At the hybrid DFT (HSE06) level, a F dopant on an O site paired with a C dopant on a Si site (FO–CSi) in alpha-quartz silicon dioxide (charge 0, spin 1/2, about C1 symmetry, nucleus: F with 1 Si at 1.58 Å, part of the defect, 2.85 Å from the atom with the most spin) (remark: in a test radical the isotropic part was over 25% off the all-electron value) shows a principal ¹⁹F hyperfine value (smallest in size) of 17.8 MHz, a principal ¹⁹F hyperfine value (middle in size) of 18.1 MHz, a principal ¹⁹F hyperfine value (largest in size) of 24.9 MHz and a core-polarization part of the isotropic ¹⁹F hyperfine coupling of 0.29 MHz.
At the hybrid DFT (HSE06) level, an interstitial O atom paired with a F dopant on a C site (Oᵢ–F_C) in 4H-silicon carbide (4H polytype, charge 0, spin 1/2, on the quasi-cubic site of C, about Cs symmetry, nucleus: F with 2 Si at 1.77 Å, part of the defect, 1.77 Å from the atom with the most spin) (remark: probably depends on the cell's size; in a test radical the isotropic part was over 25% off the all-electron value) shows a principal ¹⁹F hyperfine value (smallest in size) of 543 MHz, a principal ¹⁹F hyperfine value (middle in size) of 564 MHz, a principal ¹⁹F hyperfine value (largest in size) of 586 MHz and a core-polarization part of the isotropic ¹⁹F hyperfine coupling of 12.6 MHz.
At the hybrid DFT (HSE06) level, interstitial F next to interstitial F in bixbyite In2O3 (Ia-3) (charge -1, spin 1/2, about C1 symmetry, nucleus: F with 3 In at 2.19 to 2.26 Å and 3 O at 2.45 to 2.48 Å, part of the defect, 5.3 Å from the atom with the most spin) (remark: in a test radical the isotropic part was over 25% off the all-electron value) shows a principal ¹⁹F hyperfine value (smallest in size) of -1.38 MHz, a principal ¹⁹F hyperfine value (middle in size) of -1.48 MHz, a principal ¹⁹F hyperfine value (largest in size) of 2.99 MHz and a core-polarization part of the isotropic ¹⁹F hyperfine coupling of -0.76 MHz.